Simulation summary

## a free-standing (100) film of 6 cation layers cut from cubic (fluorite, Fm-3m) CeO2, with 1 × (O replaced by 2 F) on each face per 29 Å² cell
r2SCAN+rVV10 results
remark: not checked against measurements
out-of-plane distance between metal-ion layers 1 and 2, numbered from each free surface and averaged over the two: 2.715 Å
out-of-plane distance between metal-ion layers 2 and 3, numbered from each free surface and averaged over the two: 2.718 Å
out-of-plane distance between metal-ion layers 3 and 4, numbered from each free surface and averaged over the two: 2.714 Å

## unsupported (100) film of bct (P42/mnm) AlN, 6 cation layers thick, Miller indices referred to a 5.3 × 5.3 × 3.1 Å cell, 2×1 surface cell, 2 H2O adsorbed per 33 Å² cell on each surface
r2SCAN+rVV10 results
remark: not checked against measurements
out-of-plane distance between metal-ion layers 1 and 2, numbered from each free surface and averaged over the two: 2.670 Å
out-of-plane distance between metal-ion layers 2 and 3, numbered from each free surface and averaged over the two: 2.641 Å
out-of-plane distance between metal-ion layers 3 and 4, numbered from each free surface and averaged over the two: 2.639 Å

## a free-standing (110) film of 4 cation layers cut from rutile (P42/mnm) SnO2, 2×1 cell, with 2 HF taken up on each face per 43 Å² cell
r2SCAN+rVV10 results
remark: not checked against measurements
out-of-plane distance between metal-ion layers 1 and 2, numbered from each free surface and averaged over the two: 3.349 Å
out-of-plane distance between metal-ion layers 2 and 3, numbered from each free surface and averaged over the two: 3.357 Å

## substrate-free Hf0.5Zr0.5O2 film with a thickness of 16 cation layers, cut parallel to the (011) plane of the polar Pca21 crystal, [001] polar axis, Hf and Zr on alternating atomic planes, pristine surfaces
r2SCAN+rVV10 results
remark: not checked against measurements; it may have no barrier to the lower form; only metastable
vertical distance from cation layer 1 to cation layer 2, counted from the surface with positive bound charge: 1.346 Å
vertical distance from cation layer 2 to cation layer 3, counted from the surface with positive bound charge: 2.050 Å
vertical distance from cation layer 3 to cation layer 4, counted from the surface with positive bound charge: 1.714 Å
vertical distance from cation layer 4 to cation layer 5, counted from the surface with positive bound charge: 1.838 Å
vertical distance from cation layer 5 to cation layer 6, counted from the surface with positive bound charge: 1.782 Å
vertical distance from cation layer 6 to cation layer 7, counted from the surface with positive bound charge: 1.793 Å